Calculated properties

According to SevenNet-l3i5 (machine-learned potential), Y4PO4Cl in C2/m, monoclinic has a G_VRH of 25.09 GPa and a Young's modulus (Voigt–Reuss–Hill average) of 68.08 GPa.

According to MACE-MPA-0 (machine-learned potential), TiSnPb2O6 in I4mm, tetragonal has a G_VRH of 17.56 GPa, a Young's modulus (Voigt–Reuss–Hill average) of 48.93 GPa, an elastic stiffness coefficient c11 of 204.4 GPa, an elastic stiffness coefficient c12 of 48.56 GPa, an elastic stiffness coefficient c13 of 47.46 GPa and an elastic stiffness coefficient c33 of 74.03 GPa.

According to MACE-MPA-0 (machine-learned potential), Zn2CdMg3O6 in P3m1, trigonal has a G_VRH of 36.57 GPa, a Young's modulus (Voigt–Reuss–Hill average) of 98.88 GPa, an elastic stiffness coefficient c11 of 162.8 GPa, an elastic stiffness coefficient c12 of 88.90 GPa, an elastic stiffness coefficient c13 of 81.17 GPa and an elastic stiffness coefficient c33 of 172.3 GPa.

According to PET-MAD-S 1.6+D3(BJ) (machine-learned potential), AlGa2InSe4 in P3m1, trigonal has a G_VRH of 19.68 GPa, a Young's modulus (Voigt–Reuss–Hill average) of 49.49 GPa, an elastic stiffness coefficient c11 of 91.19 GPa, an elastic stiffness coefficient c12 of 26.52 GPa, an elastic stiffness coefficient c13 of 11.49 GPa and an elastic stiffness coefficient c33 of 46.36 GPa.

At the PBE level, Si3P4 in P63, hexagonal shows a G_VRH of 33.78 GPa, a Young's modulus (Voigt–Reuss–Hill average) of 87.80 GPa, a structural energy difference relative to the I-43d form of 13.42 meV per atom, a Voigt-Reuss-Hill Poisson ratio ν_VRH of 0.300 and a longitudinal sound velocity v_l (polycrystalline) of 7.204 km/s.

At the SevenNet-0+D3(BJ) (machine-learned potential) level, Sn2CdMgO6 in R3, rhombohedral shows a G_VRH of 54.19 GPa, a Young's modulus (Voigt–Reuss–Hill average) of 144.2 GPa, an elastic stiffness coefficient c11 of 254.2 GPa, an elastic stiffness coefficient c12 of 129.7 GPa, an elastic stiffness coefficient c13 of 91.58 GPa and an elastic stiffness coefficient c33 of 175.3 GPa.

At the PBEsol level, ordered Si0.5Ge0.5 in Pmma, orthorhombic shows a G_VRH of 55.31 GPa and a Young's modulus (Voigt–Reuss–Hill average) of 135.4 GPa.

According to MACE-MPA-0 (machine-learned potential), ordered Sn0.1Si0.4Ge0.5 in R3m, rhombohedral has a G_VRH of 34.11 GPa, a Young's modulus (Voigt–Reuss–Hill average) of 87.83 GPa, an elastic stiffness coefficient c11 of 117.7 GPa, an elastic stiffness coefficient c12 of 44.40 GPa, an elastic stiffness coefficient c13 of 41.92 GPa and an elastic stiffness coefficient c33 of 128.2 GPa.